| Compound | Symmetry | Case | Method | Remark | DOS within ~0.4 eV of E_F [states/eV per atom] |
|---|---|---|---|---|---|
| PdCd3 | No. 221 | - | GGA-PBE | - | 0.319 |
| Ti5Ga4 | No. 193 | Ge at the Ga position (Ge_Ga) (9-fold site), 1 in every 16 substituted | GGA-PBEsol | - | 1.021 |
| gallium monoselenide | No. 194 | (11-20) facet, thickness t = 9.6 Å | GGA-PBE | doubtful | 0.312 |
| TiPtSe4 | No. 164 | S at the Se position (S_Se) (next to 3 Ti), 1 in every 16 substituted | rev-vdW-DF2 | - | 0.310 |
| MAX-phase Ti2CGe | - | Si at the C position (Si_C), 25% Si substitution | rSCAN | - | 0.512 |
| In2GaTe2Se | No. 156 | - | optB86b-vdW | - | 0.393 |
| In3GaAs2Sb2 | No. 6 | - | optB88-vdW | - | 0.398 |
| SnGeSi | No. 164 | P at the Si position (P_Si), 25% P substitution | GGA-PBEsol | doubtful | 0.152 |
| Zr5Al2C3 | No. 166 | neutral Al on the Zr site (Al_Zr) (site 2 of 3), 30 atoms/cell | GGA-PBEsol | - | 0.368 |
| Hf2Ta3NbN6 | No. 187 | neutral Ta on the Hf site (Ta_Hf), 48 atoms/cell | GGA-PBEsol | - | 0.268 |
| VMoNi4 | No. 12 | - | TPSS | - | 0.786 |
| AgCdSb | No. 216 | Si at the Sb position (Si_Sb), 1 in every 8 substituted | GGA-PBEsol | - | 0.342 |